SnB2TiS6 (R-3), +1% biaxial strain in the (0001) plane; GLLB-SC; computed band gap Eg 0.92 eV
orthorhombic tridymite (SiO2) (C2221, orthorhombic), (001) biaxial strain, ε = -1%; DFT (LDA); computed band gap Eg 5.78 eV [observed: unstrained SiO2 (phase not stated): band gap 9.0 eV (300 K)]
Mn2Nb5 (R-3m, rhombohedral); DFT-r2SCAN; computed band gap Eg 0.00 eV
MnSe2 (P63/mmc, hexagonal); r2SCAN+SOC (remark: not the ground state); computed band gap Eg 0.00 eV
PdNi2Al (P4/mmm, tetragonal), under 7.5 GPa; DFT-HSE06; computed band gap Eg 0.00 eV
Al5N2P2As (R3m, rhombohedral), [1-100] axis strained uniaxially by -2%; DFT-PBEsol; computed band gap Eg 0.00 eV
ScPtPd2 (P4/mmm, tetragonal), under 10 GPa; DFT-HSE06; computed band gap Eg 0.00 eV
YSeO3F (P21/m, monoclinic), [100] axis strained uniaxially by +1.5%; SCAN0; computed band gap Eg 6.40 eV
HfZrV2Sn2 (Cmcm); DFT-HSE06; computed band gap Eg 0.00 eV
LaLu3S4F4 (Imm2, orthorhombic); DD-PBE0+SOC; computed band gap Eg 3.47 eV
rock-salt SrO, uniaxially strained by +2.25% along [001], zero transverse strain; DFT-HSE06; computed band gap Eg 4.72 eV [observed: unstrained SrO (Fm-3m): band gap 5.77 eV]
BN (Fmm2); rVV10; computed band gap Eg 3.40 eV [observed: BN (hexagonal (h-BN), P63/mmc): band gap 5.8 eV (reflection)]
Nb8Hf (I4/mmm, tetragonal); rev-vdW-DF2; computed band gap Eg 0.00 eV
Si3C (P31m, trigonal); DFT (LDA); computed band gap Eg 0.74 eV
AgCu3Pt2 (P3m1); DFT-PBEsol; computed band gap Eg 0.00 eV
PbBi2SnO6 (R3); MS-PBEl; computed band gap Eg 2.33 eV
YNiHgGe2 (I-4m2), +2.25% biaxial strain in the (001) plane; DFT-HSE06; computed band gap Eg 0.00 eV
CdB2PbO6 (R-3, rhombohedral), (10-10) biaxial strain, ε = -1.2%; DFT-HSE06; computed band gap Eg 2.88 eV
PbSb2S4 (R-3m); r2SCAN+rVV10; computed band gap Eg 0.73 eV [observed: PbSb2S4 (zinkenite, orthorhombic): band gap 1.13 eV (300 K, photoconductivity spectra)]
Rb2MoCl4Br2 (I4/mmm, tetragonal); HISS; computed band gap Eg 2.23 eV
FeBe3 (P4/mmm), +1.6% uniaxial strain along [110], other dimensions held; DFT-PBEsol (remark: not the ground state); computed band gap Eg 0.00 eV
ordered Cs2Se0.5S2.5 (Cm, monoclinic); DD-RSH-CAM; computed band gap Eg 3.39 eV
InAl2N3 (P3m1), +1.5% uniaxial strain along [0001]; GLLB-SC; computed band gap Eg 2.16 eV
TaMoW2 (Fm-3m); HSEsol; computed band gap Eg 0.00 eV